Relaxed structures from a DFT study of CH3CH2CH adsorbed on Rh(100)

They can include metastable forms and reference structures, such as a clean host or a free molecule. Learned potentials proposed many of the starting structures, and made any amorphous part.

A slab (C3H6Rh80), relaxed in rev-vdW-DF2 with the first 48 atoms held:
89
Lattice="10.7803 0 0 0 10.7803 0 0 0 25" pbc="T T F"
Rh 0 0 6
Rh 2.695 0 6
Rh 5.39 0 6
Rh 8.085 0 6
Rh 0 2.695 6
Rh 2.695 2.695 6
Rh 5.39 2.695 6
Rh 8.085 2.695 6
Rh 0 5.39 6
Rh 2.695 5.39 6
Rh 5.39 5.39 6
Rh 8.085 5.39 6
Rh 0 8.085 6
Rh 2.695 8.085 6
Rh 5.39 8.085 6
Rh 8.085 8.085 6
Rh 1.347 1.347 7.906
Rh 4.043 1.347 7.906
Rh 6.738 1.347 7.906
Rh 9.433 1.347 7.906
Rh 1.347 4.043 7.906
Rh 4.043 4.043 7.906
Rh 6.738 4.043 7.906
Rh 9.433 4.043 7.906
Rh 1.347 6.738 7.906
Rh 4.043 6.738 7.906
Rh 6.738 6.738 7.906
Rh 9.433 6.738 7.906
Rh 1.347 9.433 7.906
Rh 4.043 9.433 7.906
Rh 6.738 9.433 7.906
Rh 9.433 9.433 7.906
Rh 0 0 9.811
Rh 2.695 0 9.811
Rh 5.39 0 9.811
Rh 8.085 0 9.811
Rh 0 2.695 9.811
Rh 2.695 2.695 9.811
Rh 5.39 2.695 9.811
Rh 8.085 2.695 9.811
Rh 0 5.39 9.811
Rh 2.695 5.39 9.811
Rh 5.39 5.39 9.811
Rh 8.085 5.39 9.811
Rh 0 8.085 9.811
Rh 2.695 8.085 9.811
Rh 5.39 8.085 9.811
Rh 8.085 8.085 9.811
Rh 4.043 1.347 11.732
Rh 9.433 1.331 11.732
Rh 1.34 1.353 11.742
Rh 6.746 1.353 11.743
Rh 4.042 4.047 11.738
Rh 6.733 4.05 11.729
Rh 9.433 4.028 11.714
Rh 1.352 4.05 11.73
Rh 1.354 6.743 11.722
Rh 4.042 6.736 11.735
Rh 6.731 6.744 11.722
Rh 9.433 6.731 11.732
Rh 1.347 9.431 11.735
Rh 4.043 9.433 11.729
Rh 6.738 9.432 11.735
Rh 9.433 9.419 11.74
Rh 5.389 -0.001 13.557
Rh 0.032 2.673 13.581
Rh 2.711 2.695 13.554
Rh 5.374 2.696 13.555
Rh 8.053 2.672 13.583
Rh 2.686 5.398 13.555
Rh 5.399 5.398 13.554
Rh 8.103 5.355 13.621
Rh 10.762 5.355 13.629
Rh 0.006 8.068 13.554
Rh 2.694 8.082 13.555
Rh 5.391 8.082 13.555
Rh 8.079 8.068 13.554
Rh 0.003 10.761 13.557
Rh 2.696 10.779 13.556
Rh 8.082 10.761 13.557
H 9.431 3.125 14.826
C 9.431 4.369 14.827
C 9.404 4.661 16.321
H 9.456 5.753 16.457
H 7.247 4.554 16.608
H 10.317 4.237 16.778
H 8.088 3.008 16.866
C 8.161 4.097 17.017
H 8.2 4.294 18.098

A slab (C3H6Rh80), relaxed in rev-vdW-DF2 with the first 48 atoms held:
89
Lattice="10.7803 0 0 0 10.7803 0 0 0 25" pbc="T T F"
Rh 0 0 6
Rh 2.695 0 6
Rh 5.39 0 6
Rh 8.085 0 6
Rh 0 2.695 6
Rh 2.695 2.695 6
Rh 5.39 2.695 6
Rh 8.085 2.695 6
Rh 0 5.39 6
Rh 2.695 5.39 6
Rh 5.39 5.39 6
Rh 8.085 5.39 6
Rh 0 8.085 6
Rh 2.695 8.085 6
Rh 5.39 8.085 6
Rh 8.085 8.085 6
Rh 1.347 1.347 7.906
Rh 4.043 1.347 7.906
Rh 6.738 1.347 7.906
Rh 9.433 1.347 7.906
Rh 1.347 4.043 7.906
Rh 4.043 4.043 7.906
Rh 6.738 4.043 7.906
Rh 9.433 4.043 7.906
Rh 1.347 6.738 7.906
Rh 4.043 6.738 7.906
Rh 6.738 6.738 7.906
Rh 9.433 6.738 7.906
Rh 1.347 9.433 7.906
Rh 4.043 9.433 7.906
Rh 6.738 9.433 7.906
Rh 9.433 9.433 7.906
Rh 0 0 9.811
Rh 2.695 0 9.811
Rh 5.39 0 9.811
Rh 8.085 0 9.811
Rh 0 2.695 9.811
Rh 2.695 2.695 9.811
Rh 5.39 2.695 9.811
Rh 8.085 2.695 9.811
Rh 0 5.39 9.811
Rh 2.695 5.39 9.811
Rh 5.39 5.39 9.811
Rh 8.085 5.39 9.811
Rh 0 8.085 9.811
Rh 2.695 8.085 9.811
Rh 5.39 8.085 9.811
Rh 8.085 8.085 9.811
Rh 1.349 1.346 11.733
Rh 4.043 1.342 11.74
Rh 6.736 1.346 11.735
Rh 9.432 1.353 11.739
Rh 1.348 4.04 11.729
Rh 4.043 4.044 11.731
Rh 6.738 4.039 11.731
Rh 9.433 4.046 11.729
Rh 1.351 6.737 11.728
Rh 4.043 6.738 11.731
Rh 6.735 6.737 11.728
Rh 9.433 6.739 11.731
Rh 1.349 9.432 11.735
Rh 4.043 9.437 11.742
Rh 6.736 9.432 11.735
Rh 9.432 9.431 11.738
Rh 0.018 2.712 13.55
Rh 0.009 8.073 13.548
Rh 8.077 8.073 13.548
Rh 2.68 0.001 13.561
Rh 5.404 0 13.561
Rh 8.113 0.004 13.645
Rh 10.752 0.006 13.639
Rh 2.699 2.694 13.554
Rh 5.386 2.694 13.555
Rh 8.069 2.712 13.555
Rh 0 5.392 13.554
Rh 2.692 5.39 13.555
Rh 5.393 5.39 13.555
Rh 8.086 5.392 13.554
Rh 2.695 8.086 13.555
Rh 5.39 8.085 13.555
C 9.433 0.021 15.197
H 9.392 2.139 15.666
H 9.446 9.812 15.697
C 9.441 1.153 16.19
H 0.814 1.243 16.52
H 8.519 1.09 16.802
C 10.672 1.126 17.109
H 10.733 0.17 17.651
H 10.622 1.939 17.847

A slab (C3H6Rh80), relaxed in rev-vdW-DF2 with the first 48 atoms held:
89
Lattice="10.7803 0 0 0 10.7803 0 0 0 25" pbc="T T F"
Rh 0 0 6
Rh 2.695 0 6
Rh 5.39 0 6
Rh 8.085 0 6
Rh 0 2.695 6
Rh 2.695 2.695 6
Rh 5.39 2.695 6
Rh 8.085 2.695 6
Rh 0 5.39 6
Rh 2.695 5.39 6
Rh 5.39 5.39 6
Rh 8.085 5.39 6
Rh 0 8.085 6
Rh 2.695 8.085 6
Rh 5.39 8.085 6
Rh 8.085 8.085 6
Rh 1.347 1.347 7.906
Rh 4.043 1.347 7.906
Rh 6.738 1.347 7.906
Rh 9.433 1.347 7.906
Rh 1.347 4.043 7.906
Rh 4.043 4.043 7.906
Rh 6.738 4.043 7.906
Rh 9.433 4.043 7.906
Rh 1.347 6.738 7.906
Rh 4.043 6.738 7.906
Rh 6.738 6.738 7.906
Rh 9.433 6.738 7.906
Rh 1.347 9.433 7.906
Rh 4.043 9.433 7.906
Rh 6.738 9.433 7.906
Rh 9.433 9.433 7.906
Rh 0 0 9.811
Rh 2.695 0 9.811
Rh 5.39 0 9.811
Rh 8.085 0 9.811
Rh 0 2.695 9.811
Rh 2.695 2.695 9.811
Rh 5.39 2.695 9.811
Rh 8.085 2.695 9.811
Rh 0 5.39 9.811
Rh 2.695 5.39 9.811
Rh 5.39 5.39 9.811
Rh 8.085 5.39 9.811
Rh 0 8.085 9.811
Rh 2.695 8.085 9.811
Rh 5.39 8.085 9.811
Rh 8.085 8.085 9.811
Rh 1.346 1.348 11.736
Rh 4.043 1.347 11.729
Rh 6.737 1.347 11.732
Rh 9.438 1.348 11.739
Rh 1.353 4.036 11.722
Rh 4.041 4.043 11.735
Rh 9.441 4.038 11.73
Rh 6.743 4.05 11.743
Rh 1.341 6.738 11.732
Rh 4.029 6.738 11.74
Rh 6.721 6.738 11.732
Rh 9.418 6.738 11.715
Rh 1.353 9.44 11.722
Rh 4.041 9.432 11.735
Rh 6.743 9.425 11.743
Rh 9.441 9.438 11.73
Rh 2.692 0 13.555
Rh 5.389 0.001 13.556
Rh 8.086 0.016 13.554
Rh 0.008 2.705 13.556
Rh 2.692 2.695 13.555
Rh 5.389 2.694 13.556
Rh 8.086 2.679 13.554
Rh 2.679 5.382 13.553
Rh 5.371 5.388 13.558
Rh 8.063 5.357 13.58
Rh 10.746 5.41 13.624
Rh 2.679 8.094 13.553
Rh 5.371 8.088 13.558
Rh 8.063 8.118 13.58
Rh 10.746 8.066 13.624
Rh 0.008 10.771 13.556
H 8.548 6.737 14.822
C 9.788 6.738 14.851
H 1.258 5.851 16.339
H 1.258 7.629 16.341
C 10.046 6.739 16.352
C 0.745 6.739 16.74
H 9.543 5.856 16.787
H 9.543 7.624 16.786
H 0.851 6.738 17.834

A slab (C3H6Rh80), relaxed in rev-vdW-DF2 with the first 48 atoms held:
89
Lattice="10.7803 0 0 0 10.7803 0 0 0 25" pbc="T T F"
Rh 0 0 6
Rh 2.695 0 6
Rh 5.39 0 6
Rh 8.085 0 6
Rh 0 2.695 6
Rh 2.695 2.695 6
Rh 5.39 2.695 6
Rh 8.085 2.695 6
Rh 0 5.39 6
Rh 2.695 5.39 6
Rh 5.39 5.39 6
Rh 8.085 5.39 6
Rh 0 8.085 6
Rh 2.695 8.085 6
Rh 5.39 8.085 6
Rh 8.085 8.085 6
Rh 1.347 1.347 7.906
Rh 4.043 1.347 7.906
Rh 6.738 1.347 7.906
Rh 9.433 1.347 7.906
Rh 1.347 4.043 7.906
Rh 4.043 4.043 7.906
Rh 6.738 4.043 7.906
Rh 9.433 4.043 7.906
Rh 1.347 6.738 7.906
Rh 4.043 6.738 7.906
Rh 6.738 6.738 7.906
Rh 9.433 6.738 7.906
Rh 1.347 9.433 7.906
Rh 4.043 9.433 7.906
Rh 6.738 9.433 7.906
Rh 9.433 9.433 7.906
Rh 0 0 9.811
Rh 2.695 0 9.811
Rh 5.39 0 9.811
Rh 8.085 0 9.811
Rh 0 2.695 9.811
Rh 2.695 2.695 9.811
Rh 5.39 2.695 9.811
Rh 8.085 2.695 9.811
Rh 0 5.39 9.811
Rh 2.695 5.39 9.811
Rh 5.39 5.39 9.811
Rh 8.085 5.39 9.811
Rh 0 8.085 9.811
Rh 2.695 8.085 9.811
Rh 5.39 8.085 9.811
Rh 8.085 8.085 9.811
Rh 1.346 1.348 11.735
Rh 4.043 1.348 11.729
Rh 6.737 1.347 11.732
Rh 9.437 1.348 11.738
Rh 1.353 4.037 11.723
Rh 4.041 4.043 11.735
Rh 9.441 4.038 11.73
Rh 6.742 4.05 11.743
Rh 1.341 6.737 11.732
Rh 4.029 6.738 11.74
Rh 6.721 6.738 11.732
Rh 9.418 6.737 11.714
Rh 1.353 9.44 11.722
Rh 4.042 9.433 11.735
Rh 6.742 9.425 11.742
Rh 9.44 9.438 11.729
Rh 2.692 -0.001 13.555
Rh 5.389 0.001 13.557
Rh 8.086 0.016 13.554
Rh 0.008 2.704 13.555
Rh 2.692 2.696 13.555
Rh 5.389 2.694 13.556
Rh 8.086 2.679 13.554
Rh 2.678 5.385 13.554
Rh 5.371 5.387 13.557
Rh 8.063 5.358 13.581
Rh 10.746 5.409 13.629
Rh 2.678 8.091 13.554
Rh 5.371 8.088 13.557
Rh 8.062 8.117 13.582
Rh 10.745 8.067 13.621
Rh 0.008 10.771 13.554
H 8.512 6.735 14.821
C 9.758 6.741 14.826
C 10.042 6.769 16.321
H 0.355 6.771 16.464
H 9.819 8.916 16.621
H 9.662 5.832 16.768
H 8.321 7.992 16.877
C 9.412 7.977 17.024
H 9.612 7.941 18.105
